Calculated properties

isolated Rh adatom at an Ge-alloyed B-type step edge on Rh(111) (Ge in alternate edge sites)
functional: transition-state theory on RPBE with PBEsol's prefactor
remark: the same calculation in r2SCAN+rVV10 missed its lab check on barriers; the adatom is metastable, as it's lower once it enters or rearranges the surface; the added element's arrangement is assumed
hopping rate per path for step descent at 25 °C: 63000 s⁻¹
hopping rate per path for step descent at 100 °C: 2e+06 s⁻¹
hopping rate per path for step descent at 250 °C: 1.1e+08 s⁻¹
hopping rate per path for step descent at 400 °C: 9.8e+08 s⁻¹

one adsorbed Ir atom at an A-type step (square microfacet) of Ir(111) with an alternating Ir–Mg step edge
functional: transition-state theory on r2SCAN+rVV10
remark: this method missed its lab check on barriers; the adatom is metastable, as it's lower once it enters or rearranges the surface; the added element's arrangement is assumed
hopping rate per path for step descent at 25 °C: 6.9e-08 s⁻¹
hopping rate per path for step descent at 100 °C: 0.00058 s⁻¹
hopping rate per path for step descent at 250 °C: 17 s⁻¹
hopping rate per path for step descent at 400 °C: 5200 s⁻¹

Ru adatom on Ru(0001) at a B step with a triangular microfacet and Mn at every third edge site
functional: transition-state theory on PBEsol
remark: the same calculation in r2SCAN+rVV10 missed its lab check on barriers; functionals disagree on its spin; the added element's arrangement is assumed
hopping rate per path for step descent at 25 °C: 0.045 s⁻¹
hopping rate per path for step descent at 100 °C: 25 s⁻¹
hopping rate per path for step descent at 250 °C: 34000 s⁻¹
hopping rate per path for step descent at 400 °C: 1.9e+06 s⁻¹

one adsorbed Cu atom at an A-type step (square microfacet) of Cu(111) with an alternating Cu–Zn step edge
functional: transition-state theory on RPBE with r2SCAN+rVV10's prefactor
remark: the same calculation in r2SCAN+rVV10 missed its lab check on barriers; the added element's arrangement is assumed
hopping rate per path for step descent at 25 °C: 70000 s⁻¹
hopping rate per path for step descent at 100 °C: 2.3e+06 s⁻¹
hopping rate per path for step descent at 250 °C: 1.2e+08 s⁻¹
hopping rate per path for step descent at 400 °C: 1.1e+09 s⁻¹

isolated Cu adatom at a close-packed step edge of Al(100)
functional: transition-state theory on RPBE with r2SCAN+rVV10's prefactor
remark: the same calculation in r2SCAN+rVV10 missed its lab check on barriers
hopping rate per path for step descent at 25 °C: 0.0030 s⁻¹
hopping rate per path for step descent at 100 °C: 3.4 s⁻¹
hopping rate per path for step descent at 250 °C: 10000 s⁻¹
hopping rate per path for step descent at 400 °C: 900000 s⁻¹

a single Pt adatom at a close-packed step of Mo(110)
functional: transition-state theory on RPBE with r2SCAN+rVV10's prefactor
remark: the same calculation in r2SCAN+rVV10 missed its lab check on barriers
hopping rate per path for step descent at 25 °C: 320 s⁻¹
hopping rate per path for step descent at 100 °C: 27000 s⁻¹
hopping rate per path for step descent at 250 °C: 4.1e+06 s⁻¹
hopping rate per path for step descent at 400 °C: 6.8e+07 s⁻¹

isolated Ag adatom at a close-packed step edge of W(110)
functional: transition-state theory on PBEsol with r2SCAN+rVV10's prefactor
remark: the same calculation in r2SCAN+rVV10 missed its lab check on barriers
hopping rate per path for step descent at 25 °C: 130000 s⁻¹
hopping rate per path for step descent at 100 °C: 2.8e+06 s⁻¹
hopping rate per path for step descent at 250 °C: 9.3e+07 s⁻¹
hopping rate per path for step descent at 400 °C: 6.5e+08 s⁻¹

a single Ru adatom at a B step (with a triangular microfacet) of Ni(111)
functional: transition-state theory on r2SCAN+rVV10 with RPBE's prefactor
remark: this method missed its lab check on barriers; the adatom is metastable, as it's lower once it enters or rearranges the surface
hopping rate per path for step descent at 25 °C: 0.63 s⁻¹
hopping rate per path for step descent at 100 °C: 200 s⁻¹
hopping rate per path for step descent at 250 °C: 140000 s⁻¹
hopping rate per path for step descent at 400 °C: 5.2e+06 s⁻¹